## reaction RuCp2* → Ru(Cp)* + (Cp)* on Ru(0001) precovered with 3.8 CO per nm², cell cross-section 1.59 nm^2
harmonic transition-state theory on r2SCAN+rVV10//rev-vdW-DF2 results
remark: the same calculation in rev-vdW-DF2 missed its lab check on clean surfaces' barriers; any barrier to entering the layer is left out; the saddle is mainly another motion than the bond's breaking; may be too fast, as any rise to the separated fragments isn't counted
log10 of the reactive sticking probability at 300 °C, assuming no blocking by the layer: -0.2

## AlSb, substitutional Sr impurity at the Al site
DD-RSH-CAM results
remark: this method missed its lab check on levels
ZPL energy for electron capture by the 0 charge state: 1.18 eV
Franck–Condon relaxation energy on electron trapping by the 0 charge state: 0.40 eV
mean energy of the phonons coupled to electron capture by a center of charge 0: 17 meV
classical activation energy for non-radiative electron capture by a centre of charge 0: 0.38 eV
PL peak position for radiative electron capture by the 0 charge state: 0.78 eV
emission FWHM at 300 K for electron capture in charge state 0: 0.35 eV

## N_O-H complex near the a-Al2O3/a-InGaZnO4 interface, 6.6 Å deep in a-InGaZnO4, measured from interface 2
DFT-r2SCAN results
remark: one site in one model; a metastable level in HSE06; the glass itself may hold the carrier; the passivant doesn't stay bonded at the defect; includes a wider rearrangement of the stack; an unsure charge correction; the same calculation in HSE06 missed its lab check
(+5/+4) charge transition level above the VBM of amorphous InGaZnO4: 0.51 eV

## gaseous TeBr2, name: tellurium dibromide
G0W0@ωB97X-D3(BJ)//ωB97X-D3(BJ) results
remark: not checked against measurements
binding energy of occupied level 8 counted down from the HOMO, degenerate levels counted once: 24.3 eV
binding energy of occupied level 9 counted down from the HOMO, degenerate levels counted once: 25.1 eV

## Ga/1T-SnS2 monolayer (single adatom)
r2SCAN+rVV10 results
remark: may depend on the cell and k-mesh
shortest distance to an S atom at the transition state of the lowest-barrier hop: 2.63 angstrom
adatom height at the transition state of the easiest hop, relative to the clean surface's outermost atom: 1.90 angstrom
q_Bader at the saddle point of the easiest hop: 0.66 e
adatom local spin magnetic moment, magnitude, by Hirshfeld analysis at the saddle of the minimum-barrier hop: 0.00 μ_B

## amorphous In-Ga-Zn oxide (In:Ga:Zn = 1:2:1), O atom (bonded to 2 Ga and 1 Zn; 3.51 Å from the defect) at interstitial H (charge +1; as a hydroxyl; nearest metals Ga at 2.4 Å, Zn at 2.6 Å, Ga at 2.7 Å, Ga at 3.3 Å and In at 3.4 Å)
DFT-r2SCAN results
remark: such values missed their lab check; a learned potential made the glass
¹⁷O quadrupole coupling C_Q (eQV_zz/h): 4.58 MHz
EFG tensor asymmetry: 0.54

## In-Ga-Zn oxide (amorphous, 1:3:6 metal atomic ratio), O atom (of a hydroxyl; neighbours Zn at 2.05 Å (which has 4 O), Zn at 2.06 Å (4 O), Zn at 2.09 Å (4 O); H at 1.005 Å; 1.0 Å from the defect) at interstitial H (charge +1; as a hydroxyl; nearest metals Zn at 2.3 Å, Zn at 2.4 Å, Zn at 2.8 Å, Zn at 2.9 Å and In at 2.9 Å)
DFT-r2SCAN results
remark: such values missed their lab check; a learned potential made the glass
¹⁷O quadrupole coupling C_Q (eQV_zz/h): 4.79 MHz
EFG tensor asymmetry: 0.75

## amorphous HfO2 surface at a coverage of 6.7 OH per nm², C atom (in C7H11HfN; bonded to H, 2 C and Hf; one of 5 alike) of the adsorbed product of the step O-H* + O-Hf(C5H5)(NMe2)2* → (O)2Hf(C5H5)(NMe2)* + HNMe2 (earlier: HfCp(NMe2)3 binds at O-H and loses NMe2 as HNMe2), adsorbed at an areal density of 0.84/nm²
HSE06 ΔSCF on r2SCAN+rVV10 geometries results
remark: its lab check passed, but had no case like this; one small patch, and a learned potential made the glass; the product may have lower forms
binding energy Eb of the carbon 1s level with respect to the vacuum level of the surface without adsorbates (calibrated to one measured line): 289.29 eV

## interstitial H in amorphous In-Si-Zn oxide (In:Si:Zn = 3:1:2), 145-atom sample no. 3
HSE06 (relaxed in HSE06) + transition-state theory with r2SCAN prefactors results
remark: a learned potential made the glass; the activation energy is too high, to judge by measurements on In-Ga-Zn oxides
base-10 logarithm of the defect diffusivity in cm²/s at 100 °C, Fermi energy at the conduction band edge, with trapping at charge -1: -17.1
base-10 logarithm of the defect diffusivity in cm²/s at 200 °C, Fermi energy at the conduction band edge, with trapping at charge -1: -13.9
base-10 logarithm of the defect diffusivity in cm²/s at 300 °C, Fermi energy at the conduction band edge, with trapping at charge -1: -11.8
base-10 logarithm of the defect diffusivity in cm²/s at 400 °C, Fermi energy at the conduction band edge, with trapping at charge -1: -10.3

## vanadium on Mo's site in free-standing monolayer MoSi2N4
DFT-HSE06 results
remark: depends on the cell's size; the carrier is lower when delocalised; such values missed their lab check
donor level (1+/0) above Ev: -0.29 eV
donor level (1+/0) below Ec: 2.57 eV
ε(+1/0) vs. vacuum: -6.08 eV

## Si(100)-(2×1) surface with all dimers doubly occupied by F (one per dimer atom), one impact of a neutral 50 eV Ar atom, 75° from the surface normal, b = 0.63 Å from F (1.5 Å above the top) and b = 1.83 Å from F (1.5 Å above the top), T_slab = 0 K, depth below the uppermost host atom, negative above
r2SCAN molecular dynamics results
remark: one trajectory, not a mean
potential energy change ΔV at 0.8 fs along the trajectory: -0.01 eV
potential energy change ΔV at 5 fs along the trajectory: 0.01 eV
potential energy change ΔV at 9.2 fs along the trajectory: 0.02 eV
potential energy change ΔV at 13.4 fs along the trajectory: 0.01 eV
potential energy change ΔV at 17.6 fs along the trajectory: -0.01 eV
potential energy change ΔV at 21.7 fs along the trajectory: -0.02 eV

## isolated Cr adatom on the bare TaC(100) surface
RPBE results
remark: the same calculation in r2SCAN+rVV10 missed its lab check on barriers
Ed (hopping, easiest direction): 0.340 eV